Formula & Symmetry & Functional & Transmittance of daylight through a film 200 nm thick [%] & Plasmonic quality −ε1/ε2 at 555 nm & Reflectance at 555 nm [%] & Contrast of the reflectance between polarisations at 555 nm [points] \\
\hline
Sr$_{2}$PtAs$_{2}$ & Immm & DFT (r2SCAN) & 0.00 & 0.00 & 37 & 14 \\
La2Ni5C3 & P4/mbm & DFT (r2SCAN) & 0.00 & 0.00 & 42 & 11 \\
Cu2TiTe3 & C2/m & r2SCAN+rVV10 & 0.00 & 0.00 & 41 & 3 \\
CdSnSb$_{2}$ & I$\bar{4}$2d & r2SCAN+rVV10 & 0.00 & 0.00 & 37 & 1 \\
Sr$_{5}$Si$_{2}$Bi & I4/mcm & r2SCAN+rVV10 & 0.00 & 0.00 & 44 & 2 \\
bismuth nickel oxide & P2$_{1}$/c & DFT (r2SCAN) & 0.00 & 0.00 & 29 & 5 \\